Within r2SCAN+SOC, Lu3CAs (No. 63) (on the lattice of Sc3CAs) is found to have a computed band gap E_g of 0.00 eV.

cubic strontium nickelate was studied in DFT-r2SCAN (remark: doubtful), where its electronic density of states near the Fermi level (within about 0.2 eV) equals 0.862 states/eV per atom and its largest single-site spin moment (m_max) equals 0.932 μB.

Within DFT-r2SCAN, Nb5CoZn4 (P4/mmm) is found to have a crystal density of 8.348 g cm⁻³, an avg. NN distance r_NN of 2.760 Å, a cell parameter a of 2.852 Å, a c-axis lattice parameter of 19.20 Å and an average Nb-site bond length (first coordination sphere) of 2.865 Å.

LiRhSe2 (No. 164) (at 4 GPa) was studied in PBE0, where its computed band gap E_g equals 1.96 eV.

Within DFT-PBEsol, ordered Mo0.5W0.5O3 (No. 99) is found to have a V/N of 13.9 A^3/atom.

Within HSE03, CdAl2O4 (Imma) is found to have a computed band gap E_g of 3.63 eV.

CsLaZnF6 (No. 149) was studied in DFT-HSE06, where its computed min. direct gap equals 7.472 eV.

ordered Cd0.25Zn0.75S0.75Se0.25 (No. 38) was studied in DFT-PBEsol, where its m_e* equals 0.13 m_e.

Within DFT-r2SCAN, Zr2Mn3In (R-3m) (at 5 GPa) is found to have an electronic density of states near the Fermi level (within about 0.2 eV) of 0.866 states/eV per atom.

Within TM, TlPtBiO6 (No. 149) is found to have a computed band gap E_g of 0.00 eV.

Within DFT-HSE06, InB2N2As (No. 42) is found to have a computed min. direct gap of 1.162 eV.

Within MACE-MPA-0 (machine-learned potential), Zr3TiSe8 (Cmmm) is found to have a heat of formation of -1.12 eV atom⁻¹.